Computed values

| crystal | space group | system | functional | remark | result |
|---|---|---|---|---|---|
| θ-Al2O3 | #12 | interstitial bromine diffusion, path: the lowest for long-range travel along one line, charge +1 | DFT (PBEsol) | not checked against measurements | lowest principal value of the elastic dipole difference, saddle point minus orientation-averaged ground state (positive = expansive) -9.9 eV; intermediate principal component of the activation elastic dipole, saddle point minus orientation-averaged ground state (positive if it expands the crystal) 5.0 eV; highest principal value of the activation elastic dipole tensor (saddle point minus orientation-averaged ground state, positive for expansion) 10.1 eV |
| C diffusion in bulk bcc Ta | - | - | RPBE | the same calculation in r2SCAN missed its lab check | energy difference between substitutional C and the most stable state of C there 2.84 eV; relative energy of interstitial C, referenced to the most stable C state there 0.00 eV |
| Al_Zr defect near the interface between amorphous ZrO2 and the amorphous Al2O3 beneath it | - | at a depth of 1.3 Å in amorphous ZrO2 from interface 1, 7-fold coordinated by O | HISS | one site in one model; shallow levels aren't counted | stable charge state q at E_F = E_V (amorphous ZrO2) 2 e; thermodynamically stable charge state for E_F at the a-ZrO2 CBM -1 e |
| Al(100) + 6.3 I/nm² (adsorbed on the bare surface) | - | reaction I(g) → I(surface), 1.27 nm² surface cell | r²SCAN+rVV10 | this method missed its lab check; a rebuilt layer, which a real surface needn't reach | cumulative average reaction energy up to this coverage, starting from zero -2.64 eV |
| amorphous SiO2 with an amorphous Hf0.5Zr0.5O2 overlayer | - | O atom (bonded to 1 H at 0.96 Å, 1 Si at 1.68 Å and 1 Hf at 2.24 Å; bonded to the added H; 1.6 Å into the amorphous SiO2 from the interface) at interstitial H (charge +1; 2.0 Å into the amorphous SiO2 from the interface) in a stack | PBEsol ΔSCF on HSE06 geometries | atoms' shifts narrowly missed their lab check; one small model of the interface | final-state contribution to the O 1s core-level shift relative to the same atom without the defect 0.84 eV |
| amorphous In-Zn oxide (In:Zn = 1:1) | - | In atom (bonded to 5 O; 2.95 Å from the defect) at an O vacancy with one H 2.3 Å away (charge -1; as H on metal; the missing O was bonded to 1 In and 3 Zn; the metals nearest to the vacant site are In at 1.9 Å, Zn at 2.0 Å, Zn at 2.2 Å, Zn at 2.2 Å and In at 3.0 Å) | DFT (r2SCAN) | such values missed their lab check, which had only other elements; a learned potential made the glass; it may ionize in a larger cell; metals trap two of the electrons, and in HSE06 such forms are almost never as stable as charge +1 | nuclear quadrupole interaction constant C_Q(¹¹⁵In) 271 MHz; quadrupolar asymmetry parameter η_Q 0.16 |
| the gas-phase ligand exchange RuF5 + Al(C2H5)3 → Ru(C2H5)F4 + Al(C2H5)2F | - | - | PBE0-D3(BJ)//ωB97X-D3(BJ) | not checked against measurements | H(products) − H(reactants) at 298 K -321.5 kJ mol⁻¹ |
| the aqueous cleavage of the In-P bond of In(OH)2(H2O)-PH2 (a cluster model of InP) by acid hydrolysis with H3O⁺ | - | 2 further explicit waters, etchant at 1 mol/L, hydrolysis | B3LYP-D4/C-PCM | this method missed its lab check; the metal has fewer neighbors than in many solids, so may react far more easily than its film; the metal may hold too few waters; ωB97M-V's barriers on metals are below measured ones | G(top) − G(bottom) at 25 °C for the two points that set the ωB97M-V barrier 75.3 kJ mol⁻¹ |